| crystal | functional | remark | result |
|---|---|---|---|
| I4/mmm TiAl3(112) on Fm-3m K2Se(110) | r2SCAN+rVV10 | this method failed a lab check: work of separation | work per unit area to separate the interface into two free surfaces 0.685 J/m2 |
| trigonal CaZn2As2(0001) on top of rhombohedral CaGa2As2(20-25) | r2SCAN+rVV10 | - | work per unit area to separate the interface into two free surfaces 0.746 J/m2; d_min (film–substrate) 2.50 Å |